Simulation summary

## the reaction cyclo[CH2CHCHCHCHCH]* → C6H6* + H* on Cu(111)
optB88-vdW//rev-vdW-DF2 results
remark: the same calculation in rev-vdW-DF2 missed its lab check
activation energy from the adsorbed reactant: 0.54 eV

## MoO(OH)* dissociation to MoO2* and H* on Mo/Si-terminated t-MoSi2(110)
r2SCAN+rVV10//rev-vdW-DF2 results
remark: the same calculation in rev-vdW-DF2 missed its lab check
activation energy from the adsorbed reactant: 0.92 eV

## H-loss step C2H4* → CH2CH* + H* on the ScSi(010) slab (Sc/Si-terminated, bulk cell edges c < a < b)
r2SCAN+rVV10//rev-vdW-DF2 results
remark: the same calculation in rev-vdW-DF2 missed its lab check
activation energy from the adsorbed reactant: 0.98 eV
E_TS relative to the gas-phase reactant: -0.04 eV

## the reaction SiHF* → SiH* + F* on W(110)
RPBE//rev-vdW-DF2 results
activation energy from the adsorbed reactant: 0.90 eV

## cyclo[CH(O)CHCHCHCHCH]* → C6H6* + O* on Mo(110)
optB88-vdW//rev-vdW-DF2 results
remark: the same calculation in rev-vdW-DF2 missed its lab check
activation energy from the adsorbed reactant: 0.19 eV

## the reaction CHCO* → CH* + CO* on Ni(111)
rev-vdW-DF2 results
remark: this method missed its lab check
activation energy from the adsorbed reactant: 0.31 eV

## the reaction CH2C* → CHC* + H* on Rh(111) precovered with 6.0 CO per nm², 1.01 nm² cell
r2SCAN+rVV10//rev-vdW-DF2 results
remark: the same calculation in rev-vdW-DF2 missed its lab check on clean surfaces' barriers; the slab's lower magnetic state isn't used
activation energy from the adsorbed reactant: 1.35 eV
reverse activation energy relative to the separately adsorbed products: 0.84 eV
TS energy shift, covered minus clean surface, gas-referenced: 0.19 eV

## the reaction Ru(cyclo[C(CH(CH3)2)CHCHC(CH2)CHCH])(tmm)* → Ru(tmm)* + cyclo[C(CH(CH3)2)CHCHC(CH2)CHCH]* on Ru(0001), tmm: trimethylenemethane
rev-vdW-DF2 results
remark: this method missed its lab check; close to its periodic image, so may depend on the cell's size; the barrier may be too low, as DFT didn't follow the whole path
activation energy from the adsorbed reactant: 0.63 eV

## decomposition of adsorbed CCN to adsorbed CN and adsorbed atomic carbon on Al-terminated RuAl(100)
optB88-vdW//rev-vdW-DF2 results
remark: the same calculation in rev-vdW-DF2 missed its lab check
activation energy from the adsorbed reactant: 1.81 eV

## reaction Ni(CH2CHCH2)(Cp)* → Ni(CH2CCH2)(Cp)* + H* on Ni-terminated δ-Ni2Si(100) (axes b < a < c)
r2SCAN+rVV10//rev-vdW-DF2 results
remark: the same calculation in rev-vdW-DF2 missed its lab check; the barrier may be too low, as DFT didn't follow the whole path; DFT didn't follow the whole path
activation energy from the adsorbed reactant: 1.52 eV
E_TS relative to the gas-phase reactant: -2.04 eV

## reaction Al(C2H5)2(hfac)* → Al(C2H5)(hfac)* + C2H5* on Al-terminated θ-CuAl2(001), hfac: hexafluoroacetylacetonate
rev-vdW-DF2 results
remark: this method missed its lab check; the barrier may be too low, as DFT didn't follow the whole path
activation energy from the adsorbed reactant: 0.47 eV
E_TS relative to the gas-phase reactant: -2.08 eV

## elementary step SiCl3OCH(CH3)2* → CH3CH(CH3)O* + SiCl3* over the Si termination of C49-TiSi2(021) indexed with a < c < b
RPBE//rev-vdW-DF2 results
remark: a lower path, on which other bonds change too, may exist; the reactant is unbound in this method, so this means little
activation energy from the adsorbed reactant: 1.84 eV